Task: estimate the PBE+D3(BJ) result for ordered InTe0.75S0.25 in Pm.
Answer: avg. distance from Te to its 3 NNs 2.843 Å

Task: estimate the PBEsol result for PbCdTe2O6 in Pm.
Answer: avg. distance from Te to its 3 NNs 1.951 Å

Task: estimate the r²SCAN+D3(BJ) result for Bi3SbS2Te2Se2 in Cm.
Answer: avg. distance from Te to its 3 NNs 3.015 Å and avg. distance from Se to its 3 NNs 2.931 Å

Task: estimate the PBE+D3(BJ) result for Bi2Sb2Se3Te2S in Pm.
Answer: avg. distance from Te to its 3 NNs 2.993 Å and avg. distance from S to its 3 NNs 2.926 Å

Q: What does rVV10 give for PtMo3Te5Se3 in Pm?
A: The avg. distance from Te to its 3 NNs is 2.791 Å and the avg. distance from Se to its 3 NNs is 2.596 Å.

Task: estimate the PBE+D3(BJ) result for Bi2InSbTe6 in Cm.
Answer: avg. distance from Te to its 3 NNs 3.059 Å

Task: estimate the PBE+D3(BJ) result for W3MoTe2Se6 in Pm.
Answer: avg. distance from Te to its 3 NNs 2.801 Å and avg. distance from Se to its 3 NNs 2.561 Å

Task: estimate the r2SCAN result for Ir3Te5Se in Cm.
Answer: avg. distance from Te to its 3 NNs 2.658 Å and avg. distance from Se to its 3 NNs 2.554 Å

Q: What does r²SCAN+D3(BJ) give for Hf2ZrSTe5 in Cm?
A: The avg. distance from Te to its 3 NNs is 2.886 Å.

Task: estimate the PBE result for CsYCdTe2Se in Cmcm.
Answer: avg. distance from Te to its 3 NNs 3.014 Å

Task: estimate the r2SCAN result for WSnTeSe3 in C2/m.
Answer: avg. distance from Te to its 3 NNs 2.909 Å and avg. distance from Se to its 3 NNs 2.661 Å

Task: estimate the PBE+D3(BJ) result for Bi2Sb2Te3S3 in Cm.
Answer: avg. distance from Te to its 3 NNs 3.043 Å and avg. distance from S to its 3 NNs 2.797 Å